C at the Σ13 (431)[1̄11] symmetric tilt grain boundary in bcc Mo, areal solute density 1/1.01 nm⁻²; r2SCAN (remark: not checked against measurements); free-surface segregation energy from an interstitial site in bulk Mo (negative if bound) (solute left where the cleavage finds it): -1.53 eV